First-principles data

r2SCAN meta-GGA gives Li2Ce2Ge3 in Cmcm a 4p-projected electron count per Ge site in the occupied bands of 3.1 and a DOS-weighted average of E − E_F over occupied Ge 4p states of -2.15 eV. r2SCAN meta-GGA gives Mn9Au31 in P4/m a net magnetic moment μ of 0.0 μB/atom. r2SCAN meta-GGA predicts that Nb3VC2P2 in P3m1 has a Re(ε) at 633 nm of 0.41 and an imaginary part of the relative permittivity at 633 nm of 21. r2SCAN meta-GGA predicts that Ti6IrPt in Pm-3 has a density of states at the Fermi energy including spin-orbit interaction of 0.76 per eV per atom and a cohesive energy E_c including the spin-orbit interaction of 5.59 eV/atom. r2SCAN+rVV10 predicts that Sr6RhBi2 in P21/c has a formation energy from the elements of -0.6 eV/atom. r2SCAN+U shifted to the HSE06 gap predicts that Ba2MnTiO6 in Fm-3m has a direct absorption edge (α = 10 μm⁻¹) of 3.03 eV, a direct-transition absorption coefficient α(589 nm) of 0.00 per μm and a maximum theoretical PV efficiency for a 0.5-micrometer-thick absorber (direct absorption only) of 5.4 %. r2SCAN+U gives KNpO2(NO3)3 in C2/c an average Bader volume of K of 21.0 Å³, an average Bader volume of Np of 14.5 Å³, an average Bader volume of N of 6.1 Å³ and an average Bader volume of O of 15.7 Å³. r2SCAN meta-GGA predicts that V2NiGa in Immm has a calculated electronic band gap of 0.0 eV. r2SCAN meta-GGA predicts that Y2TiPt3Si4 in P-4m2 has a 4d-projected electron count per Y site in the occupied bands of 2.1, a DOS-weighted average of E − E_F over occupied Y 4d states of -2.84 eV, a 3d-projected electron count per Ti site in the occupied bands of 2.9, a DOS-weighted average of E − E_F over occupied Ti 3d states of -1.76 eV, a 5d-projected electron count per Pt site in the occupied bands of 8.9 and a DOS-weighted average of E − E_F over occupied Pt 5d states of -4.58 eV. r2SCAN+U gives chromium antimonate (CrSbO4) in I-4m2 a K_0 of 166 GPa. r2SCAN meta-GGA gives Ba2Pt4Zn3In in P-4m2 a wavelength of the reflectance dip of 470 nm and a reflectivity at the dip of 42 %. r2SCAN meta-GGA predicts that TiTaMn4 in F-43m has an interband imaginary permittivity ε″ at 3 eV of 21 and an interband imaginary permittivity ε″ at 5 eV of 10. r2SCAN meta-GGA predicts that SrSnGe in P3m1 has a perceptual lightness L* of 76, a redness (a*) of -2, a b* value of 0.00 and a chroma (C*_ab) of 2. r2SCAN meta-GGA predicts that Sr2Mg6Ga3 in P-62m has a 4s-projected electron count per Ga site in the occupied bands of 1.7, a DOS-weighted average of E − E_F over occupied Ga 4s states of -5.95 eV, a 4p-projected electron count per Ga site in the occupied bands of 3.6 and a DOS-weighted average of E − E_F over occupied Ga 4p states of -1.49 eV. r2SCAN meta-GGA predicts that Y2Ru5GeSi2 in P4/mbm has an interband imaginary permittivity ε″ at 0.5 eV of 34, an interband imaginary permittivity ε″ at 0.75 eV of 14, an interband imaginary permittivity ε″ at 1 eV of 8.0, an interband imaginary permittivity ε″ at 1.25 eV of 12, an interband imaginary permittivity ε″ at 1.5 eV of 17 and an interband imaginary permittivity ε″ at 2 eV of 16. r2SCAN meta-GGA gives CrNi5Sb in P4/mmm a spectral width of the indefinite-permittivity range of 0.00 eV and a mean interband ε″ (800–2500 nm) of 60.